Calculated properties

Crystal; Case; Theory; Remark; Result
silylation channel of the gas-phase MoOF4 + Si2Cl6 reaction leading to MoO(SiCl3)F3 + SiCl3F; -; transition-state theory with Eckart tunneling on r2SCAN-D4//ωB97X-D3(BJ); not checked against measurements; "log10 of the rate constant in cm³ molecule⁻¹ s⁻¹ (100 °C, high-pressure limit) -36.1; log10 of the rate constant in cm³ molecule⁻¹ s⁻¹ (200 °C, high-pressure limit) -31.7; log10 of the rate constant in cm³ molecule⁻¹ s⁻¹ (300 °C, high-pressure limit) -28.8; log10 of the rate constant in cm³ molecule⁻¹ s⁻¹ (400 °C, high-pressure limit) -26.7"
gas-phase reaction MoBr4 + HCOOH → Mo(HCOO)Br3 + HBr; -; transition-state theory with Eckart tunneling on r2SCAN-D4//ωB97X-D3(BJ); the same calculation in ωB97M-V missed its lab check on rates; "log10 of the rate constant in cm³ molecule⁻¹ s⁻¹ (100 °C, high-pressure limit) -19.0; log10 of the rate constant in cm³ molecule⁻¹ s⁻¹ (200 °C, high-pressure limit) -17.8; log10 of the rate constant in cm³ molecule⁻¹ s⁻¹ (300 °C, high-pressure limit) -17.0; log10 of the rate constant in cm³ molecule⁻¹ s⁻¹ (400 °C, high-pressure limit) -16.4"
bimolecular gas-phase exchange Al(C2H5)2Cl + Zn(C2H5)2 → Al(C2H5)3 + Zn(C2H5)Cl; -; transition-state theory with Eckart tunneling on r2SCAN-D4//ωB97X-D3(BJ); "not checked against measurements; overstated, as the saddle lies below the reactants"; "log10 of the rate constant in cm³ molecule⁻¹ s⁻¹ (100 °C, high-pressure limit) -13.9; log10 of the rate constant in cm³ molecule⁻¹ s⁻¹ (200 °C, high-pressure limit) -14.3; log10 of the rate constant in cm³ molecule⁻¹ s⁻¹ (300 °C, high-pressure limit) -14.5; log10 of the rate constant in cm³ molecule⁻¹ s⁻¹ (400 °C, high-pressure limit) -14.7"
the gas-phase ligand exchange MoF5 + SiH(CH3)3 → MoHF4 + SiF(CH3)3; -; transition-state theory with Eckart tunneling on PBE0-D3(BJ)//ωB97X-D3(BJ) (ωB97X-V for some structures); not checked against measurements; "log10 of the rate constant in cm³ molecule⁻¹ s⁻¹ (100 °C, high-pressure limit) -16.9; log10 of the rate constant in cm³ molecule⁻¹ s⁻¹ (200 °C, high-pressure limit) -16.6; log10 of the rate constant in cm³ molecule⁻¹ s⁻¹ (300 °C, high-pressure limit) -16.3; log10 of the rate constant in cm³ molecule⁻¹ s⁻¹ (400 °C, high-pressure limit) -16.1"
gas-phase reaction HF + SiCl(OSiH3)3 → HCl + SiF(OSiH3)3; "second reactant: a molecular model of a chloride; surface modeled: silica"; transition-state theory with Eckart tunneling on PBE0-D3(BJ)//ωB97X-D3(BJ); not checked against measurements; "log10 of the rate constant in cm³ molecule⁻¹ s⁻¹ (100 °C, high-pressure limit) -29.5; log10 of the rate constant in cm³ molecule⁻¹ s⁻¹ (200 °C, high-pressure limit) -26.2; log10 of the rate constant in cm³ molecule⁻¹ s⁻¹ (300 °C, high-pressure limit) -23.9; log10 of the rate constant in cm³ molecule⁻¹ s⁻¹ (400 °C, high-pressure limit) -22.3"
vapor-phase conversion of MoI4 into MoH(CH3)I4 via CH4 oxidative addition; -; transition-state theory with Eckart tunneling on PW6B95-D3(BJ)//ωB97X-D3(BJ); "the same calculation in ωB97M-V missed its lab check on rates; needs a change of spin, so may be far slower; may be far slower at low pressure; a path in another spin may be far faster"; "log10 of the rate constant in cm³ molecule⁻¹ s⁻¹ (100 °C, singlet path, high-pressure limit) -41.8; log10 of the rate constant in cm³ molecule⁻¹ s⁻¹ (200 °C, singlet path, high-pressure limit) -35.6; log10 of the rate constant in cm³ molecule⁻¹ s⁻¹ (300 °C, singlet path, high-pressure limit) -31.6; log10 of the rate constant in cm³ molecule⁻¹ s⁻¹ (400 °C, singlet path, high-pressure limit) -28.7"
the gas-phase protolysis SiH2ClOCH3 + CH3OH → SiH2(OCH3)2 + HCl; -; transition-state theory with Eckart tunneling on r2SCAN-D4//ωB97X-D3(BJ); "the same calculation in ωB97M-V missed its lab check on rates; part of the path wasn't followed, so the barrier may be higher"; "log10 of the rate constant in cm³ molecule⁻¹ s⁻¹ (100 °C, high-pressure limit) -21.0; log10 of the rate constant in cm³ molecule⁻¹ s⁻¹ (200 °C, high-pressure limit) -19.7; log10 of the rate constant in cm³ molecule⁻¹ s⁻¹ (300 °C, high-pressure limit) -18.8; log10 of the rate constant in cm³ molecule⁻¹ s⁻¹ (400 °C, high-pressure limit) -18.2"
gas-phase oxidative addition Ru(chd)(CO)2 + PH3 → RuH(PH2)(chd)(CO)2; chd: 1,3-cyclohexadiene; transition-state theory with Eckart tunneling on r2SCAN-D4//ωB97X-D3(BJ); "the same calculation in ωB97M-V missed its lab check on rates; overstated, as the saddle lies below the reactants; may be far slower at low pressure; the pair may be trapped as a complex"; "log10 of the rate constant in cm³ molecule⁻¹ s⁻¹ (100 °C, high-pressure limit) -9.4; log10 of the rate constant in cm³ molecule⁻¹ s⁻¹ (200 °C, high-pressure limit) -9.4; log10 of the rate constant in cm³ molecule⁻¹ s⁻¹ (300 °C, high-pressure limit) -9.7; log10 of the rate constant in cm³ molecule⁻¹ s⁻¹ (400 °C, high-pressure limit) -10.2"
gas-phase oxidative addition Ru(C2H5)Cp(CO) + HBr → RuH(C2H5)CpBr(CO); -; transition-state theory with Eckart tunneling on PBE0-D3(BJ)//ωB97X-D3(BJ); "the same calculation in ωB97M-V missed its lab check on rates; may be far slower at low pressure"; "log10 of the rate constant in cm³ molecule⁻¹ s⁻¹ (100 °C, high-pressure limit) -16.5; log10 of the rate constant in cm³ molecule⁻¹ s⁻¹ (200 °C, high-pressure limit) -15.7; log10 of the rate constant in cm³ molecule⁻¹ s⁻¹ (300 °C, high-pressure limit) -15.1; log10 of the rate constant in cm³ molecule⁻¹ s⁻¹ (400 °C, high-pressure limit) -14.7"
bimolecular gas-phase exchange Rh(CH2CHCH2)3 + TiCl4 → Rh(CH2CHCH2)2Cl + Ti(CH2CHCH2)Cl3; -; transition-state theory with Eckart tunneling on PBE0-D3(BJ)//ωB97X-D3(BJ); "not checked against measurements; part of the path wasn't followed, so the barrier may be higher; a lower saddle may exist"; "log10 of the rate constant in cm³ molecule⁻¹ s⁻¹ (100 °C, high-pressure limit) -24.1; log10 of the rate constant in cm³ molecule⁻¹ s⁻¹ (200 °C, high-pressure limit) -22.4; log10 of the rate constant in cm³ molecule⁻¹ s⁻¹ (300 °C, high-pressure limit) -21.3; log10 of the rate constant in cm³ molecule⁻¹ s⁻¹ (400 °C, high-pressure limit) -20.4"
the gas-phase ligand exchange ReF6 + SiH2Cl2 → ReHF5 + SiHCl2F; -; transition-state theory with Eckart tunneling on PW6B95-D3(BJ)//ωB97X-D3(BJ); "not checked against measurements; strong spin-orbit coupling is left out"; "log10 of the rate constant in cm³ molecule⁻¹ s⁻¹ (100 °C, high-pressure limit) -24.9; log10 of the rate constant in cm³ molecule⁻¹ s⁻¹ (200 °C, high-pressure limit) -22.8; log10 of the rate constant in cm³ molecule⁻¹ s⁻¹ (300 °C, high-pressure limit) -21.3; log10 of the rate constant in cm³ molecule⁻¹ s⁻¹ (400 °C, high-pressure limit) -20.3"
gas-phase oxidative addition Ir(Me-amd)(CO) + H2 → IrH2(Me-amd)(CO); Me-amd: N,N'-dimethylacetamidinate; transition-state theory with Eckart tunneling on PBE0-D3(BJ)//ωB97X-D3(BJ); "the same calculation in ωB97M-V missed its lab check on rates; in ωB97M-V at 300 °C it's limited by collisions, so only an upper bound; a lower saddle may exist; overstated, as the saddle lies below the reactants; may be far slower at low pressure"; "log10 of the rate constant in cm³ molecule⁻¹ s⁻¹ (100 °C, high-pressure limit) -8.8; log10 of the rate constant in cm³ molecule⁻¹ s⁻¹ (200 °C, high-pressure limit) -8.8; log10 of the rate constant in cm³ molecule⁻¹ s⁻¹ (300 °C, high-pressure limit) -8.7; log10 of the rate constant in cm³ molecule⁻¹ s⁻¹ (400 °C, high-pressure limit) -8.7"
gas-phase reaction Ru(OH)F4 + H2O → Ru(OH)2F3 + HF; -; transition-state theory with Eckart tunneling on ωB97M-V//ωB97X-D3(BJ); "this method missed its lab check on rates; needs a change of spin, so may be far slower; overstated, as the saddle lies below the reactants"; "log10 of the rate constant in cm³ molecule⁻¹ s⁻¹ (100 °C, quartet path, high-pressure limit) -9.3; log10 of the rate constant in cm³ molecule⁻¹ s⁻¹ (200 °C, quartet path, high-pressure limit) -9.4; log10 of the rate constant in cm³ molecule⁻¹ s⁻¹ (300 °C, quartet path, high-pressure limit) -9.9; log10 of the rate constant in cm³ molecule⁻¹ s⁻¹ (400 °C, quartet path, high-pressure limit) -10.4"
gas-phase oxidative addition NbCp(CO)3 + CH3CH2I → Nb(C2H5)CpI(CO)3; -; transition-state theory with Eckart tunneling on r2SCAN-D4//ωB97X-D3(BJ); "the same calculation in ωB97M-V missed its lab check on rates; may be far slower at low pressure; backside and radical paths weren't searched"; "log10 of the rate constant in cm³ molecule⁻¹ s⁻¹ (100 °C, high-pressure limit) -16.1; log10 of the rate constant in cm³ molecule⁻¹ s⁻¹ (200 °C, high-pressure limit) -16.0; log10 of the rate constant in cm³ molecule⁻¹ s⁻¹ (300 °C, high-pressure limit) -15.9; log10 of the rate constant in cm³ molecule⁻¹ s⁻¹ (400 °C, high-pressure limit) -15.8"
the gas-phase ligand exchange SiH2ClCH2CH3 + Zn(C2H5)2 → SiH2(CH2CH3)2 + Zn(C2H5)Cl; -; transition-state theory with Eckart tunneling on PBE0-D3(BJ)//ωB97X-D3(BJ); not checked against measurements; "log10 of the rate constant in cm³ molecule⁻¹ s⁻¹ (100 °C, high-pressure limit) -28.0; log10 of the rate constant in cm³ molecule⁻¹ s⁻¹ (200 °C, high-pressure limit) -25.5; log10 of the rate constant in cm³ molecule⁻¹ s⁻¹ (300 °C, high-pressure limit) -23.8; log10 of the rate constant in cm³ molecule⁻¹ s⁻¹ (400 °C, high-pressure limit) -22.6"
gas-phase reaction HfCpCl3 + cyclo[CH2SiH2CH2SiH2] → Hf(CH2SiH2CH2SiH2(cyclo[CHCHCHCHCH]))Cl3; "second reactant: a molecular model of a carbosilane ring of two Si; surface modeled: a low-k organosilicate"; transition-state theory with Eckart tunneling on ωB97M-V//ωB97X-D3(BJ); "not checked against measurements; another of the model's groups binds in the highest saddle, which may lie too low"; "log10 of the rate constant in cm³ molecule⁻¹ s⁻¹ (100 °C, high-pressure limit) -45.4; log10 of the rate constant in cm³ molecule⁻¹ s⁻¹ (200 °C, high-pressure limit) -39.2; log10 of the rate constant in cm³ molecule⁻¹ s⁻¹ (300 °C, high-pressure limit) -35.2; log10 of the rate constant in cm³ molecule⁻¹ s⁻¹ (400 °C, high-pressure limit) -32.3"
ScBr3 + CH3C(O)OH → Sc(CH3C(O)O)Br2 + HBr (protonolysis, gas phase); -; transition-state theory with Eckart tunneling on ωB97M-V//ωB97X-D3(BJ); "this method missed its lab check on rates; in ωB97M-V at 300 °C it's limited by collisions, so only an upper bound; overstated, as the saddle lies below the reactants"; "log10 of the rate constant in cm³ molecule⁻¹ s⁻¹ (100 °C, high-pressure limit) -9.5; log10 of the rate constant in cm³ molecule⁻¹ s⁻¹ (200 °C, high-pressure limit) -9.5; log10 of the rate constant in cm³ molecule⁻¹ s⁻¹ (300 °C, high-pressure limit) -9.4; log10 of the rate constant in cm³ molecule⁻¹ s⁻¹ (400 °C, high-pressure limit) -9.5"
gas-phase protolysis Mo(N(CH3)2)4 + (CH3)2NNH2 → Mo(CH3N(CH3)NH)(N(CH3)2)3 + HN(CH3)2; -; transition-state theory with Eckart tunneling on r2SCAN-D4//ωB97X-D3(BJ); "the same calculation in ωB97M-V missed its lab check on rates; part of the path wasn't followed, so the barrier may be higher"; "log10 of the rate constant in cm³ molecule⁻¹ s⁻¹ (100 °C, high-pressure limit) -24.1; log10 of the rate constant in cm³ molecule⁻¹ s⁻¹ (200 °C, high-pressure limit) -22.4; log10 of the rate constant in cm³ molecule⁻¹ s⁻¹ (300 °C, high-pressure limit) -21.2; log10 of the rate constant in cm³ molecule⁻¹ s⁻¹ (400 °C, high-pressure limit) -20.4"
gas-phase ligand exchange Hf(N(CH3)2)4 + BCl3 → Hf(N(CH3)2)3Cl + BCl2N(CH3)2; -; transition-state theory with Eckart tunneling on r2SCAN-D4//ωB97X-D3(BJ); "not checked against measurements; in ωB97M-V at 300 °C it's limited by collisions, so only an upper bound; overstated, as the saddle lies below the reactants"; "log10 of the rate constant in cm³ molecule⁻¹ s⁻¹ (100 °C, high-pressure limit) -9.6; log10 of the rate constant in cm³ molecule⁻¹ s⁻¹ (200 °C, high-pressure limit) -9.6; log10 of the rate constant in cm³ molecule⁻¹ s⁻¹ (300 °C, high-pressure limit) -9.5; log10 of the rate constant in cm³ molecule⁻¹ s⁻¹ (400 °C, high-pressure limit) -9.5"
vapor-phase conversion of RhH(CO)3 into RhH(NH2)2(CO)3 via N2H4 oxidative addition; -; transition-state theory with Eckart tunneling on r2SCAN-D4//ωB97X-D3(BJ); "the same calculation in ωB97M-V missed its lab check on rates; spin-contaminated; may be far slower at low pressure"; "log10 of the rate constant in cm³ molecule⁻¹ s⁻¹ (100 °C, high-pressure limit) -38.6; log10 of the rate constant in cm³ molecule⁻¹ s⁻¹ (200 °C, high-pressure limit) -33.1; log10 of the rate constant in cm³ molecule⁻¹ s⁻¹ (300 °C, high-pressure limit) -29.5; log10 of the rate constant in cm³ molecule⁻¹ s⁻¹ (400 °C, high-pressure limit) -27.0"
gas-phase reaction WCl5 + Si(NH2)(OSiH3)3 → W(NHSi(OSiH3)3)Cl4 + HCl; "second reactant: a molecular model of an amino group on oxide; surface modeled: silicon oxynitride"; transition-state theory with Eckart tunneling on PW6B95-D3(BJ)//ωB97X-D3(BJ); "not checked against measurements; strong spin-orbit coupling is left out"; "log10 of the rate constant in cm³ molecule⁻¹ s⁻¹ (100 °C, high-pressure limit) -16.8; log10 of the rate constant in cm³ molecule⁻¹ s⁻¹ (200 °C, high-pressure limit) -16.8; log10 of the rate constant in cm³ molecule⁻¹ s⁻¹ (300 °C, high-pressure limit) -16.8; log10 of the rate constant in cm³ molecule⁻¹ s⁻¹ (400 °C, high-pressure limit) -16.7"
gas-phase oxidative addition Pt(CH3)2(cod) + HBr → PtH(CH3)2(cod)Br; cod: 1,5-cyclooctadiene; transition-state theory with Eckart tunneling on PW6B95-D3(BJ)//ωB97X-D3(BJ); "the same calculation in ωB97M-V missed its lab check on rates; may be far slower at low pressure"; "log10 of the rate constant in cm³ molecule⁻¹ s⁻¹ (100 °C, high-pressure limit) -23.7; log10 of the rate constant in cm³ molecule⁻¹ s⁻¹ (200 °C, high-pressure limit) -21.6; log10 of the rate constant in cm³ molecule⁻¹ s⁻¹ (300 °C, high-pressure limit) -20.2; log10 of the rate constant in cm³ molecule⁻¹ s⁻¹ (400 °C, high-pressure limit) -19.1"
gas-phase reaction HfCp2Cl2 + Si(NH2)4 → Hf(NH2)Cp2Cl + SiCl(NH2)3; "second reactant: a molecular model of an amino group; surface modeled: silicon nitride"; transition-state theory with Eckart tunneling on ωB97M-V//ωB97X-D3(BJ); "not checked against measurements; part of the path wasn't followed, so the barrier may be higher"; "log10 of the rate constant in cm³ molecule⁻¹ s⁻¹ (100 °C, high-pressure limit) -27.1; log10 of the rate constant in cm³ molecule⁻¹ s⁻¹ (200 °C, high-pressure limit) -24.7; log10 of the rate constant in cm³ molecule⁻¹ s⁻¹ (300 °C, high-pressure limit) -23.0; log10 of the rate constant in cm³ molecule⁻¹ s⁻¹ (400 °C, high-pressure limit) -21.9"
gas-phase reaction ZrCl4 + PH3 → Zr(PH2)Cl3 + HCl; -; transition-state theory with Eckart tunneling on PW6B95-D3(BJ)//ωB97X-D3(BJ); the same calculation in ωB97M-V missed its lab check on rates; "log10 of the rate constant in cm³ molecule⁻¹ s⁻¹ (100 °C, high-pressure limit) -32.9; log10 of the rate constant in cm³ molecule⁻¹ s⁻¹ (200 °C, high-pressure limit) -28.5; log10 of the rate constant in cm³ molecule⁻¹ s⁻¹ (300 °C, high-pressure limit) -25.7; log10 of the rate constant in cm³ molecule⁻¹ s⁻¹ (400 °C, high-pressure limit) -23.6"